Calculations on the gas-phase ion-pair formation e⁻ + Si(OMe)3(dmae) → Si(OMe)2(dmae)⁺ + OCH3⁻ + e⁻ (dmae: 2-dimethylaminoethoxo) with r2SCAN-D4//ωB97X-D3(BJ) (remark: not checked against measurements) yield a thermochemical threshold at 0 K of 7.43 eV.
With B2GP-PLYP-D3(BJ)//ωB97X-D3(BJ), we obtain for the gas-phase dissociative electron attachment e⁻ + SeCl(NEt2) → Se(NEt2) + Cl⁻ (remark: not checked against measurements) a thermochemical threshold at 0 K of -1.05 eV.